Calculated properties

Crystal & Symmetry & Case & Theory & Remark & Result \\
\hline
amorphous oxide with a metal composition of In:Ga:Zn = 1:4:1 & - & O atom (bonded to 1 In, 2 Ga and 1 Zn; 2.57 Å from the defect) at an O vacancy holding one H (charge -1; as H on metal; the missing O was bonded to 2 Ga; nearest metals Ga at 1.9 Å, Ga at 2.3 Å, Zn at 2.6 Å, Ga at 2.9 Å and Zn at 3.0 Å) & HSE06 on r²SCAN geometries & such values missed their lab check; a learned potential made the glass; metals trap two of the electrons, and in HSE06 such forms are almost never as stable as charge +1 & electric quadrupole coupling constant C_Q of the O-17 nucleus -3.03 MHz \\
Mo(211) slab, initially bare, with N surface coverage of 6.2 atoms per square nanometre & - & reaction N(g) → N(surface), simulation cell with a 0.97 nm² cross-section parallel to the surface & RPBE//r²SCAN+rVV10 & r2SCAN+rVV10 missed its lab check; r2SCAN+rVV10's magnetism here may be an artefact & average ΔE of reaction over the coverage range from zero to the present coverage -6.19 eV \\
clean ZrN(100) surface after uptake of 1.2 O atoms/nm² & - & removal of one surface atom as NO(g), simulation cell with a 0.84 nm² cross-section parallel to the surface & RPBE//r²SCAN+rVV10 & not checked against measurements; a rebuilt layer, which a real surface needn't reach; an upper bound & energy cost of removal at the easiest site found, with any ligands abstracted from the surface 6.99 eV \\
GaN (10$\bar{1}$0) slab, F-capped at every top Ga and H-capped at every top N, with 8.1 HF/nm² adsorbed & - & simulation cell with a 0.99 nm² cross-section parallel to the surface & r²SCAN+rVV10 & a rebuilt layer, which a real surface needn't reach & mean Bader charge before modification of surface Ga bonded to 1 F of the added atoms 1.80 e; mean atoms-in-molecules (AIM) Bader charge after the modification for surface Ga having 1 added F in its coordination shell 1.88 e; initial mean bond distance to back-bonded N neighbours, intact bonds, for surface Ga that takes up 1 added F 1.939 angstrom; d$_{bb}$(Ga–N), mean over intact back bonds, after modification, surface Ga bonded to 1 added F 1.973 angstrom \\
an O vacancy near the interface of HfO2/SiO2 on Si(001) & - & 1.7 Å into the amorphous SiO2 from interface 3, the second interface of SiO2 with HfO2, at a site bonded to 2 Si & hybrid DFT (HSE06) & one site in one model & spin-only total magnetic moment of the supercell, charge state +2 0.00 μ_B; smallest Si-Si interatomic distance across the vacant site (charge state +2) 4.49 angstrom \\
wurtzite AlN & P63mc & Mg on Al's site next to a vacancy of Al, charge 0, spin 1, about Cs symmetry, nucleus: N with 3 Al at 1.89 to 1.90 Å, with the most spin & PBEsol on HSE06 geometries & the ground state is unsure; may be spin-contaminated & a$_{iso}$(¹⁴N) 9.90 MHz; nitrogen-14 anisotropic hyperfine parameter (A∥ − a)/2 16.2 MHz; ¹⁴N NQCC 4.88 MHz; integrated spin magnetization in the atom's Voronoi volume 0.737 electrons \\
Cu substituting for Si at the (111) twin boundary in MnP-type NiSi & - & 0.88 solute atoms per nm² & LAK + Landauer transport & the same calculation in r2SCAN missed its lab check on pure metals' clean boundaries; the solute hardly binds there; the solute's site lies off the boundary plane; may not be converged & RA_doped − RA_clean 0.050 fΩ m²; RA product 1.67 fΩ m²; mean electron reflection probability 50.4 %; ballistic Landauer conductance per unit area 0.3012 ×10¹⁵ S/m² \\
bare, unpassivated ($\bar{1}$11) surface of the monoclinic polymorph of ZrO$_2$ & - & C atom (in C12H10Co2O6; bonded to O, C and 2 Co) of reacted dicobalt hexacarbonyl tert-butylacetylene (rearranged), adsorbed at a surface density of 0.75 × 10¹⁴ per cm² & PBEsol ΔSCF on r²SCAN+rVV10 geometries & its lab check passed, but had no case like this; other products may be lower; less sure, as electrons probably drifted into a level that the hole pulls down & C 1s binding energy (referenced to the vacuum level of the adsorbate-free surface, calibrated to one measured line) 291.79 eV \\